DFT results

1. perovskite SrZrO3 with 2 interstitial H and 1 Sr vacancy in 8 formula units, lowest arrangement found, stress-free, space group Pm, pseudocubic axes a ≤ b ≤ c, single domain at 0 K and fixed strain: r2SCAN+rVV10 with PBEsol's Born charges and ε∞ (remark: this method missed its lab check; the cell is polar, so this may be a frozen ferroelectric's response) orientationally averaged static dielectric constant 31.6, static dielectric constant ε0 in the a direction 32.9, zero-frequency dielectric constant for E ∥ b 32.5, static dielectric constant along c 29.6
2. perovskite SrZrO3 with 1 Al for Zr and 1 interstitial H in 8 formula units, lowest arrangement found, stress-free, space group P1, pseudocubic axes a ≤ b ≤ c, single domain at 0 K and fixed strain: DFT-PBEsol (remark: the same calculation in r2SCAN+rVV10 missed its lab check; the cell is polar, so this may be a frozen ferroelectric's response) orientationally averaged static dielectric constant 41.6, static dielectric constant ε0 in the a direction 42.9, zero-frequency dielectric constant for E ∥ b 38.4, static dielectric constant along c 43.5